Calculated properties

With DFT (PBEsol), we obtain for RbKZn2P2 [P-3m1] a lowest zone-center optical phonon frequency (negative if imaginary) of 56.58 cm⁻¹.
Calculations on monoclinic CdH4O2Br2 [C2/m] (at the lattice parameters of MgH4O2Br2) with DFT (PBEsol) (remark: without LO-TO splitting) yield an ω_max(Γ) of 3394 cm⁻¹.
Calculations on orthorhombic scandium aluminum nitride (Sc2AlN3) [Cmcm] with HSE06 hybrid DFT yield a calculated bandgap of 1.49 eV.
Calculations on hexagonal magnesium nickel phosphide (MgNiP) [P-6m2] with SevenNet-l3i5 (machine-learned potential) yield a bulk modulus of 74 GPa.
Calculations on tetragonal Ag2CdGeTe4 [I-42m] with DFT (PBEsol) yield a lowest zone-center optical phonon frequency (negative if imaginary) of 27.23 cm⁻¹, an average κL at 300 K of 1.330 W/mK, a phonon thermal conductivity κph in the plane normal to c at 300 K of 1.393 W/mK, a phonon thermal conductivity along the c-axis at 300 K of 1.206 W/mK and an average lattice thermal conductivity of the isotopically pure crystal at 300 K of 1.341 W/mK.
With DFT (PBEsol), we obtain for rhombohedral magnesium aluminum titanium oxide (MgAl2TiO6) [R3] (uniaxial strain ε = -1.2% along [0001]) a lowest zone-center optical phonon frequency (negative if imaginary) of 246.3 cm⁻¹.
Calculations on tetragonal Cu-Sc compound Cu3Sc [I4/mmm] with MACE-MPA-0 (machine-learned potential) yield a volume of 14.3 A^3/atom.
When unstrained LaLuO3 (perovskite, Pnma) is measured, the static permittivity is 22 (single crystal). With DFT (PBEsol), we obtain for perovskite LaLuO3 (uniaxial strain ε = -2% along [100]) a total (electronic + ionic) dielectric constant of 36.3.
Calculations on hexagonal Ni6GeSi2 [P-62m] with SevenNet-0 (machine-learned potential) yield a volume of 11.5 A^3/atom.
Calculations on tetragonal manganese carbide (Mn2C) [I4/mcm] with HSE06 hybrid DFT (remark: doubtful: it relaxed to a cell whose proportions differ from the given one's by over 8%) yield a net spin moment of 2.31 μ_B/atom.
With PET-OMat-S+D3(BJ) (machine-learned potential), we obtain for rhombohedral SnSi4C5 [R3m] a bulk modulus of 188 GPa.
With WC, we obtain for Hg2SiGeP4 [I-4] an average electron effective mass of 0.06 mₑ.
With DFT-LDA, we obtain for tetragonal sodium gallium oxide (NaGaO2) [I-42d] (remark: without LO-TO splitting) an ω_max(Γ) of 718 cm⁻¹.
With HISS+SOC, we obtain for orthorhombic barium copper oxide (Ba2Cu3O5) [Cmmm] a density of states N(E) averaged over approximately EF ± 0.4 eV of 0.207 states/eV per atom.
With DFT (PBEsol), we obtain for orthorhombic V-Al compound V2Al [Cmcm] (under 3 GPa pressure) a volume of 13.4 A^3/atom.
With HSE12s, we obtain for hexagonal Zr-Ni-Ga compound Zr6NiGa2 [P-62m] a volume of 20.0 A^3/atom.